{"compound": "C₂₂H₂₈N₄O₆", "space_group": "P-1", "method": "hybrid DFT (HSE06)", "theoretical band gap [eV]": 4.49}
{"compound": "Li₄TaO₅", "space_group": "I4/m", "method": "DFT (r2SCAN)", "theoretical band gap [eV]": 0.00}
{"compound": "RbLiNbCl6", "space_group": "P-31c", "method": "hybrid DFT (HSE06)", "theoretical band gap [eV]": 1.69}
{"compound": "MnFeF₅", "space_group": "C2/c", "method": "hybrid DFT (HSE06)", "theoretical band gap [eV]": 2.69}
{"compound": "Fe3Co2Rh", "space_group": "P4/mmm", "method": "DFT (r2SCAN)", "theoretical band gap [eV]": 0.00}
{"compound": "Na2SbF5", "space_group": "P212121", "method": "DFT (r2SCAN)", "theoretical band gap [eV]": 5.40}
{"compound": "LaCm3O4Br4", "space_group": "Amm2", "method": "hybrid DFT (HSE06)", "theoretical band gap [eV]": 5.38}
{"compound": "CaZnGe", "space_group": "P-6m2", "method": "hybrid DFT (HSE06)", "theoretical band gap [eV]": 0.00}
{"compound": "Tl₂B₄O₇", "space_group": "P-1", "method": "hybrid DFT (HSE06)", "theoretical band gap [eV]": 4.20}
{"compound": "MgGe(BO₃)₂", "space_group": "R-3", "method": "hybrid DFT (HSE06)", "theoretical band gap [eV]": 6.60}
{"compound": "SrB₂C₂", "space_group": "I4/mcm", "method": "hybrid DFT (HSE06)", "theoretical band gap [eV]": 0.86}
{"compound": "Rb2PbS2", "space_group": "P21/c", "method": "hybrid DFT (HSE06)", "theoretical band gap [eV]": 2.23}
{"compound": "Ba₂BiV₃O₁₁", "space_group": "P2₁/c", "method": "hybrid DFT (HSE06)", "theoretical band gap [eV]": 4.38}
{"compound": "C₄H₆N₂O", "space_group": "C2/c", "method": "hybrid DFT (HSE06)", "theoretical band gap [eV]": 5.76}
{"compound": "MgPd₈In₂", "space_group": "C2/m", "method": "DFT (r2SCAN)", "theoretical band gap [eV]": 0.00}
{"compound": "WFe3Pd12", "space_group": "P4/mmm", "method": "hybrid DFT (HSE06)", "theoretical band gap [eV]": 0.00}
{"compound": "double perovskite Ca₂FeWO₆", "method": "hybrid DFT (HSE06)", "theoretical band gap [eV]": 2.15}
{"compound": "ordered W₀.₅Mo₀.₅Te₀.₅Se₁.₅", "space_group": "P3m1", "method": "r2SCAN+rVV10", "theoretical band gap [eV]": 0.62}
{"compound": "InNbOCl4", "space_group": "C2", "method": "hybrid DFT (HSE06)", "theoretical band gap [eV]": 1.80}
{"compound": "Nb4Ir5Sb5", "space_group": "I-4", "method": "hybrid DFT (HSE06)", "theoretical band gap [eV]": 1.30}
{"compound": "CeTh4O10", "space_group": "R-3m", "method": "hybrid DFT (HSE06)", "theoretical band gap [eV]": 3.54}
{"compound": "Pd7AgSb2", "space_group": "I4/mmm", "method": "DFT (r2SCAN)", "theoretical band gap [eV]": 0.00}
{"compound": "FrKN₄", "space_group": "I4₁/amd", "method": "hybrid DFT (HSE06)", "theoretical band gap [eV]": 0.00}
{"compound": "FrTl₂In", "space_group": "P2₁/m", "method": "hybrid DFT (HSE06)", "theoretical band gap [eV]": 0.00}